Calculated properties

Crystal & Space group & System & Theory & Remark & Transition level above valence band (+1/0) [eV] & Transition level below conduction band (+1/0) [eV] & Transition level above valence band (0/-1) [eV] & Transition level below conduction band (0/-1) [eV] \\
\hline
Ga$_5$P$_3$Se$_3$ & Pmm2, orthorhombic & $\mathrm{Se_{Ga}}$, Wyckoff position 2h (0.5, 0.16, 0.5) & HSE06 & further charges may be stable & 0.18 & 1.41 & 0.35 & 1.24 \\